DFT results

With SevenNet-l3i5 (machine-learned potential), we obtain for AlFeO2Sr6 (Fm-3m) (remark: doubtful: the cell and its end members may not have kept one structure) a mixing enthalpy with respect to Pm-3m Sr3AlO and Pm-3m Sr3FeO of 1.871 meV/atom.